Simulation summary

| Formula | Space group | Theory | Magnitude of e²qQ/h at the Co site [MHz] | Highest ν_NQR(Co) [MHz] | Electric field gradient Vzz at Pd [×10²¹ V/m²] | Pd quadrupolar asymmetry parameter ηQ | Magnitude of e²qQ/h at the Pd site [MHz] | Highest ν_NQR(Pd) [MHz] |
|---|---|---|---|---|---|---|---|---|
| LaCoPdSi₂ | I4̄m2, #119 | r²SCAN | 17.4 | 3.73 | 0.09 | 0.24 | 1.40 | 0.416 |